r2SCAN+U+rVV10 predicts that MgMnCl<sub>6</sub> (space group C2) has a J<sub>s</sub> of 0.19 T.

r²SCAN predicts that Mg<sub>2</sub>Ag<sub>4</sub>Zn (space group Cmmm) has a ρλ figure of merit along the worst transport axis of 14.5 ×10⁻¹⁶ Ω m².

r2SCAN+rVV10 gives HfZr3Se8 (space group R-3m) a bulk modulus B<sub>0</sub> of 33 GPa.

r2SCAN+rVV10 shifted to the HSE06 gap predicts that Rb3Tl2Cl3F2 (space group I4/mmm) has a refractive index in the long-wavelength limit of 1.63, an optical dielectric constant of 2.64, a refractive index at 589 nm of 1.66, a long-wavelength birefringence of 0.005, a Δn at 589 nm of 0.005 and an Abbe value of 29.

r2SCAN+rVV10 gives ordered K<sub>0.5</sub>Li<sub>0.5</sub>CuCl<sub>2</sub> (space group I222) a splitting of the top two valence bands of 1.03 eV.

r²SCAN predicts that Ba2Pd6PtSi (space group C2/m) has a PDOS(E<sub>F</sub>) of barium 5d orbitals per eV per atom of Ba of 0.15, a PDOS(E<sub>F</sub>) of palladium 4d orbitals per eV per atom of Pd of 0.15, a PDOS(E<sub>F</sub>) of platinum 5d orbitals per eV per atom of Pt of 0.26 and a PDOS(E<sub>F</sub>) of silicon 3p orbitals per eV per atom of Si of 0.34.

r2SCAN+rVV10 gives K<sub>3</sub>MgBr<sub>6</sub> (space group Cmc2<sub>1</sub>) an average Bader charge of K of 0.86 e, an average Bader charge of Mg of 1.69 e and an average Bader charge of Br of -0.71 e.

r2SCAN shifted to the HSE06 gap predicts that ZnGa<sub>2</sub>Se<sub>4</sub> (zinc selenogallate) (space group P-42m) has an ordinary refractive index at 589 nm of 2.82 and a refractive index along the c axis at 589 nm of 2.83.

r²SCAN gives Cr<sub>4</sub>Al<sub>13</sub>Si<sub>4</sub> (space group F-43m) a m(Cr) of 0.55 Bohr magnetons.

r²SCAN gives BaCaPt (space group P4/nmm) a shear modulus of 11.3 GPa, an E of 30.8 GPa, a Poisson's ratio ν of 0.36, a density ρ of 6.58 g/cm^3, a bulk modulus B of 36.2 GPa and a universal anisotropy index A^U of 0.95.

r2SCAN+rVV10 predicts that La<sub>4</sub>PSe<sub>2</sub>S (space group P2/m) has a bulk modulus B<sub>0</sub> of 78 GPa.

r²SCAN predicts that Sm<sub>3</sub>Co<sub>4</sub>Ge<sub>13</sub> (space group Pm-3n) has a Co–Ge nearest-neighbor distance of 2.40 Å, a nearest-neighbour Ge–Ge distance of 2.69 Å and a Sm–Ge nearest-neighbor distance of 3.08 Å.

r²SCAN gives MgZrCdTl (space group Pmmm) a Mg–Cd nearest-neighbor distance of 3.08 Å and a Zr–Tl nearest-neighbor distance of 3.08 Å.

r²SCAN predicts that Ca<sub>5</sub>Sn (space group Cmmm) has an average Bader volume per Ca atom of 28.4 Å³ and an average Bader volume per Sn atom of 64.5 Å³.

r2SCAN+rVV10 gives Cs<sub>4</sub>TeClF (space group P2<sub>1</sub>/m) a chlorine 3p occupation number per atom of 5.8, a mean energy of the filled chlorine 3p states measured from the valence band edge of -3.11 eV, a fluorine 2p occupation number per atom of 5.8 and a mean energy of the filled fluorine 2p states measured from the valence band edge of -3.62 eV.

r²SCAN predicts that La6AgAu3 (space group P21/m) has an average volume per atom of 29.6 A^3/atom.

r²SCAN predicts that W<sub>2</sub>Ni<sub>5</sub>Pt<sub>5</sub> (space group C2/m) has an average volume per atom of 13.4 A^3/atom.

HSE predicts that C<sub>8</sub>H<sub>4</sub>Cu<sub>3</sub>IN<sub>8</sub> (space group C2/m) has a calculated lowest direct bandgap of 3.07 eV, a calculated E<sub>g</sub>^SOC of 2.96 eV and a calculated direct gap E<sub>g</sub>,dir with spin-orbit coupling included of 2.96 eV.

r²SCAN predicts that LiScPtAl (space group F-43m) has a wavelength of the reflectance dip of 480 nm and a R<sub>min</sub> at the reflectivity dip of 40 %.

r²SCAN predicts that ZrTi<sub>2</sub>Ru (space group Immm) has a Ti–Ru nearest-neighbor distance of 2.63 Å and a Zr–Ru nearest-neighbor distance of 2.81 Å.

r²SCAN predicts that Li<sub>4</sub>InTcO<sub>6</sub> (space group C2) has a J<sub>s</sub> of 0.20 T.

r2SCAN+U predicts that Ca<sub>2</sub>CrO<sub>4</sub>Cl (space group Pbcm) has a pressure derivative of the band gap of 7.1 meV/GPa, a calculated volume deformation potential of the band gap a<sub>V</sub> of -0.45 eV, a calculated change in the smallest direct energy gap per unit volumetric strain of -0.37 eV, a logarithmic volume derivative of the magnetic moment of 0.10 and a bulk modulus B of 62.9 GPa.

r2SCAN+rVV10 gives BaPtCl<sub>6</sub> (barium hexachloroplatinate(IV)) (space group R-3m) a valence-band hole effective mass within the ab plane of 2.0 m0 and a hole mass parallel to the c-axis of 9.1 m0.

r2SCAN+rVV10 shifted to the HSE06 gap predicts that C<sub>14</sub>H<sub>10</sub>O<sub>4</sub> (space group P2/c) has a refractive index along the b axis at 589 nm of 1.61, a refractive index along the a axis at 589 nm of 1.97 and an index of refraction at 589 nm for light polarized perpendicular to the ab-plane of 2.09.